Calculated properties

surface reaction HCOOH_ads → HCOO_ads + H_ads on Ru(0001) with 9.8 × 10¹⁴ cm⁻² of preadsorbed O, supercell area of 1.02 nm² / harmonic transition-state theory on RPBE//rev-vdW-DF2 (remark: any barrier to entering the layer is left out) / log10(reaction probability per collision from the gas) at 300 °C, site blocking by the layer ignored -9.5
RhCl(CO)₂* → RhCl(CO)* + CO* on Rh(211) with 7.5 CO/nm² preadsorbed, lateral cell area: 1.07 nm² / harmonic transition-state theory on RPBE//rev-vdW-DF2 (remark: the saddle has no imaginary mode on a rigid slab; any barrier to entering the layer is left out; the saddle is mainly another motion than the bond's breaking; may be too fast, as any rise to the separated fragments isn't counted) / log10(reaction probability per collision from the gas) at 300 °C, site blocking by the layer ignored -0.9
dissociation of adsorbed HCOOH into adsorbed CHOH and O on (CH3)3CN-precovered Mo(321) (3.0 (CH3)3CN per nm²), supercell area of 1.67 nm² / harmonic transition-state theory on rev-vdW-DF2 (remark: this method missed its lab check on clean surfaces' barriers; the layer has a lower arrangement that the search missed; counts from the reactant's rearranged layer; the search may have missed a lower arrangement of the layer; any barrier to entering the layer is left out) / log10(reaction probability per collision from the gas) at 300 °C, site blocking by the layer ignored 0.0
reaction Ir(CH2CHCHCH2)(Cp)* → Ir(Cp)* + CH2CHCHCH2* on Ir(111) precovered with 5.6 NH per nm², supercell area of 1.61 nm² / harmonic transition-state theory on RPBE//rev-vdW-DF2 (remark: the layer has a lower arrangement that the search missed; counts from the reactant's rearranged layer; the top may be too high, as its layer is in a higher form than the reactant's; the search may have missed a lower arrangement of the layer; DFT didn't follow the whole path; may be too fast, as any rise to the separated fragments isn't counted) / log10(reaction probability per collision from the gas) at 300 °C, site blocking by the layer ignored -30.9